DFT-r2SCAN run on monoclinic BaSi7N10 (Pc) finished: magnetic moment per atom = 0.0 μB per atom
DFT-r2SCAN run on hexagonal actinium iridium arsenide (AcIr2As) (P6_222) finished: magnetic moment per atom = 0.0 μB per atom
DFT-r2SCAN run on rhombohedral gallium aluminum oxide (GaAlO3) (R-3) finished: magnetic moment per atom = 0.0 μB per atom
DFT-r2SCAN run on monoclinic rubidium barium mercury fluoride (Rb2BaHgF6) (P2_1/c) finished: magnetic moment per atom = 0.0 μB per atom
DFT-PBE run on tetragonal lanthanum aluminum germanide (LaAl3Ge) (I4mm) finished: magnetic moment per atom = 0.0 μB per atom
BEEF-vdW run on Na3La2Th (P-3m1) finished: magnetic moment per atom = 0.0 μB per atom
r2SCAN+rVV10 run on tetragonal rubidium tetrabromopalladate (I4/mmm) finished: magnetic moment per atom = 0.0 μB per atom
DFT-r2SCAN run on BaSr4O5 (I4/m) finished: magnetic moment per atom = 0.0 μB per atom
rev-vdW-DF2 run on orthorhombic LuSI (Pmmn) finished: magnetic moment per atom = 0.0 μB per atom
DFT-r2SCAN run on CaBe2Ge2-type LaIr2Si2 finished: magnetic moment per atom = 0.0 μB per atom
DFT-r2SCAN run on monoclinic lithium scandium oxide (Li5ScO4) (P2/m) finished: magnetic moment per atom = 0.0 μB per atom
r2SCAN+rVV10 run on tetragonal Ac-Pt-Sn compound AcPtSn (I4_1md) finished: magnetic moment per atom = 0.0 μB per atom
r2SCAN+rVV10 run on tetragonal lanthanum aluminum nitride (LaAlN2) (I-42d) finished: magnetic moment per atom = 0.0 μB per atom
DFT-r2SCAN run on orthorhombic Pd6Ge2P (Pnma) finished: magnetic moment per atom = 0.0 μB per atom
DFT-r2SCAN run on trigonal InSiAsO6 (P312) finished: magnetic moment per atom = 0.0 μB per atom
r2SCAN+rVV10 run on costibite CoSbS (Pmn21) finished: magnetic moment per atom = 0.0 μB per atom